Computed values

Compound; Symmetry; Functional; Mean atomic volume [Å³/atom]
Ga2ZnSrS5; P1; DFT (r2SCAN); 23.2